Computed values

With LDA, we obtain for cubic ZnMg3Se4 [P-43m] (at 10 gigapascals) a theoretical minimum direct band gap of 2.485 eV. With HSE06, we obtain for orthorhombic KSiO2H [Cmcm] a theoretical minimum direct band gap of 6.092 eV. With r²SCAN, we obtain for triclinic BaB2SiTe6 [P1] a theoretical minimum direct band gap of 1.825 eV. With HSE06, we obtain for rhombohedral Zn4Be4S5Se3 [R3m] a theoretical minimum direct band gap of 3.260 eV. With MS1, we obtain for hexagonal ZnSnSeTe [P6_3mc] a theoretical minimum direct band gap of 0.840 eV. With HSE06, we obtain for triclinic ZnCu2GeTe2Se2 [P1] a theoretical minimum direct band gap of 0.898 eV. With HSE06, we obtain for tetragonal InLiS2 [P-4m2] a theoretical minimum direct band gap of 3.001 eV and a directional harmonic mean hole mass ⟨1/mh*⟩⁻¹ of 0.638 m_e. Experimentally, InLiS2 (orthorhombic, Pna21) has a band gap of 3.57 eV. Calculations on tetragonal CuRbCs4O2Te [P4/mmm] (strained +2.25% in shear between [110] and [001]) with HISS yield a theoretical minimum direct band gap of 2.472 eV, an energy difference ΔE with respect to the unstrained lattice of 0.324 meV atom⁻¹ and a shearing stress (τ) of 0.127 GPa. Calculations on cubic AlNaCs2F6 with LDA yield a theoretical minimum direct band gap of 7.327 eV. Calculations on Ge2O3 [P21/c] with BLYP yield a theoretical minimum direct band gap of 2.017 eV. Calculations on Pb2TiSe2S2 [Fmm2] with r2SCAN+rVV10 yield a theoretical minimum direct band gap of 1.863 eV. Calculations on rhombohedral V2Mg3O8 [R-3m] with r2SCAN+rVV10 yield a theoretical minimum direct band gap of 3.727 eV. Experiment gives V2Mg3O8 (Cmce) an optical gap of 3.85 eV (fundamental absorption boundary, optical absorption). Calculations on rhombohedral HfZrPb2O6 [R3m] with HSE06 yield a theoretical minimum direct band gap of 4.192 eV, a directional harmonic mean hole mass ⟨1/mh*⟩⁻¹ of 0.813 m_e, a Voigt–Reuss–Hill shear modulus of 64.46 GPa, a Young's modulus (Voigt–Reuss–Hill average) of 166.7 GPa, a C11 of 250.8 GPa and a C12 of 104.4 GPa. Calculations on LaPbSbO6 [P312] (at 20 GPa) with evGW0@PBEsol yield a theoretical minimum direct band gap of 4.478 eV. Calculations on cubic CsPN2 [Fd-3m] with HSE06 yield a theoretical minimum direct band gap of 4.237 eV. With GW (G₀W₀@r2SCAN), we obtain for stannite SnZnAg2S4 (+1.5% biaxial strain parallel to (001)) a theoretical minimum direct band gap of 1.289 eV.